{"compound": "Ni3P2Se8", "space_group": "P-3m1, trigonal", "method": "r²SCAN+rVV10", "average Bader charge of Ni [e]": 0.44, "average Bader charge of P [e]": 0.51, "average Bader charge of Se [e]": -0.29}
{"compound": "CaRhSi", "space_group": "P2_1/c, monoclinic", "method": "r2SCAN", "average Bader charge of Ca [e]": 1.39, "average Bader charge of Rh [e]": -1.35, "average Bader charge of Si [e]": -0.03}
{"compound": "BaMgFeF7", "space_group": "P2_1/c, monoclinic", "method": "r²SCAN+U", "average Bader charge of Ba [e]": 1.77, "average Bader charge of Mg [e]": 1.79, "average Bader charge of Fe [e]": 2.14, "average Bader charge of F [e]": -0.81}
{"compound": "Y2Rh5B2Sb", "space_group": "P4/mbm, tetragonal", "method": "r2SCAN", "average Bader charge of Y [e]": 1.72, "average Bader charge of Rh [e]": -0.62, "average Bader charge of B [e]": -0.23, "average Bader charge of Sb [e]": 0.13}
{"compound": "hexagonal elpasolite Cs2NaCrF6", "method": "r²SCAN+U", "average Bader charge of Cs [e]": 0.92, "average Bader charge of Na [e]": 0.90, "average Bader charge of Cr [e]": 2.04, "average Bader charge of F [e]": -0.80}
{"compound": "Fr2NaTlI6", "space_group": "Fm-3m", "method": "r²SCAN+rVV10", "average Bader charge of Fr [e]": 0.86, "average Bader charge of Na [e]": 0.85, "average Bader charge of Tl [e]": 0.89, "average Bader charge of I [e]": -0.58}
{"compound": "YSc2Ga4", "space_group": "I4/mmm, tetragonal", "method": "r2SCAN", "average Bader charge of Y [e]": 1.59, "average Bader charge of Sc [e]": 1.40, "average Bader charge of Ga [e]": -1.10}
{"compound": "MnIn2GeO6", "space_group": "R3, rhombohedral", "method": "r²SCAN+U", "average Bader charge of Mn [e]": 1.53, "average Bader charge of In [e]": 1.96, "average Bader charge of Ge [e]": 2.49, "average Bader charge of O [e]": -1.33}